Calculated properties

1. gaseous HfF3(NMe2), name: (dimethylamido)trifluorohafnium: B2GP-PLYP-D3(BJ)//ωB97X-D3(BJ) (remark: not checked against measurements) vertical ionization energy 9.13 eV, adiabatic electron affinity (AEA) 0.06 eV, vertical electron detachment energy of the anion 1.60 eV
2. gaseous B(SiH3)2, name: bis(silyl)boron: CCSD(T)//ωB97X-D3(BJ) (remark: not checked against measurements) vertical ionization energy 7.53 eV, adiabatic ionization energy 7.23 eV, vertical electron affinity (VEA) 1.24 eV, adiabatic electron affinity (AEA) 1.60 eV, vertical electron detachment energy of the anion 1.87 eV
3. gaseous ZrF(NMe2)2, name: bis(dimethylamido)fluorozirconium: ωB97M-V//ωB97X-D3(BJ) (remark: not checked against measurements) vertical ionization energy 5.93 eV, adiabatic ionization energy 5.83 eV, vertical electron affinity (VEA) 0.19 eV, adiabatic electron affinity (AEA) 0.28 eV, vertical electron detachment energy of the anion 0.27 eV
4. gaseous As(tBu), name: (tert-butyl)arsenic: CCSD(T)//ωB97X-D3(BJ) (remark: not checked against measurements) vertical ionization energy 8.41 eV, first adiabatic ionization energy (cation relaxes to a rearranged structure) 7.93 eV, vertical electron affinity (VEA) 0.83 eV, adiabatic electron affinity (AEA) 0.93 eV, vertical electron detachment energy of the anion 0.91 eV
5. gaseous Y(iPr-fmd)2, name: bis(N,N'-diisopropylformamidinato)yttrium: ωB97M-V//ωB97X-D3(BJ) (remark: not checked against measurements) vertical ionization energy 4.32 eV, adiabatic ionization energy 3.92 eV
6. gaseous AlBr3(PMe3), name: tribromo(trimethylphosphine)aluminium: r2SCAN-D4//ωB97X-D3(BJ) (remark: not checked against measurements) vertical ionization energy 9.01 eV, adiabatic ionization energy 8.73 eV, adiabatic electron affinity (AEA) 0.30 eV, vertical electron detachment energy of the anion 1.76 eV
7. gaseous Se(NMe2)(OH), name: (dimethylamido)(hydroxo)selenium: B2GP-PLYP-D3(BJ)//ωB97X-D3(BJ) (remark: not checked against measurements) vertical ionization energy 8.61 eV, adiabatic ionization energy 7.72 eV, adiabatic electron affinity (AEA) 0.28 eV, vertical electron detachment energy of the anion 1.79 eV
8. gaseous FeCl2(CO)3, name: tricarbonyldichloroiron: PBE0-D3(BJ)//ωB97X-D3(BJ) (remark: not checked against measurements; a ground state's spin is unsure) vertical ionization energy 8.94 eV, adiabatic ionization energy 8.64 eV, vertical electron affinity (VEA) 1.60 eV, adiabatic electron affinity (AEA) 2.84 eV
9. gaseous TaO(OMe), name: methoxooxotantalum: r2SCAN-D4//ωB97X-D3(BJ) (remark: not checked against measurements) vertical ionization energy 7.23 eV, adiabatic ionization energy 7.11 eV, vertical electron affinity (VEA) 0.84 eV, adiabatic electron affinity (AEA) 1.04 eV, vertical electron detachment energy of the anion 1.32 eV
10. gaseous Si(iPr)Cl2, name: dichloro(isopropyl)silicon: r2SCAN-D4//ωB97X-D3(BJ) (remark: not checked against measurements) vertical ionization energy 8.16 eV, adiabatic ionization energy 7.18 eV, vertical electron affinity (VEA) 1.12 eV, vertical electron detachment energy of the anion 2.69 eV
11. gaseous GaMe(O2CH), name: (formato)(methyl)gallium: CCSD(T)//ωB97X-D3(BJ) (remark: not checked against measurements) vertical ionization energy 7.88 eV, adiabatic ionization energy 6.68 eV, vertical electron affinity (VEA) 1.07 eV, adiabatic electron affinity (AEA) 1.65 eV, vertical electron detachment energy of the anion 2.28 eV
12. gaseous OsF3, name: osmium trifluoride: B2GP-PLYP-D3(BJ)//ωB97X-D3(BJ) (remark: not checked against measurements) vertical ionization energy 10.39 eV, adiabatic ionization energy 9.66 eV, vertical electron affinity (VEA) 2.26 eV, adiabatic electron affinity (AEA) 2.62 eV